* monoclinic BiSbTe3 (P2/m), Ba substituting for Bi (Ba_{Bi}), ordered alloy: hybrid DFT (HSE06) distance from the Ba atom to its nearest neighbour, Te (charge -1) 3.33 Å, displacement of the Ba atom from the lattice site (charge -1) 0.11 Å